DFT results

## clean (110) surface of tungsten, HfCl4 adsorbed on a full inhibitor layer of imidazole (bound by imidazole → C3H3N2* + ½ H2; 6.1 per nm²), 1.48 nm² surface unit cell
r2SCAN+rVV10 results
d(Cl_mol···H_inh), shortest: 2.52 angstrom
d(Hf_mol···C_inh), shortest: 2.33 angstrom
Δz of the precursor's Hf from the undisturbed layer's top heavy atom, positive above it: 1.6 angstrom
net charge of the adsorbed molecule by Bader charge analysis: -0.33 e